Calculated properties

formula; system; method; remark; result
amorphous Si3N4 with 4.3 NH2 and 4.3 NH per nm²; "MoO2Cl2 adsorbed on a full inhibitor layer of hexafluoroacetylacetone (enol) (bound by Hhfac + NH2* → C5HO2F6* + NH3; 1.7 per nm²), less one molecule per cell,, 1.16 nm² cell"; optB88-vdW//r²SCAN+rVV10; "not checked against measurements; one patch of a glass that a learned potential made; the slab has a lower form"; molecular adsorption energy (negative if bound) -1.22 eV
(010) 180° DW in polar Pca21-phase Hf0.875Ti0.125O2; tetragonal pattern flipped at the wall, polar layers unshifted, local structure as in the Pbca phase, one random solid-solution snapshot, N = 168 sites; LDA on r²SCAN+rVV10 geometries; not checked against measurements; "wall energy -28 mJ/m²; mean barrier for the wall to move one step, held flat (with oxygen crossing the cation plane) 226 mJ/m²"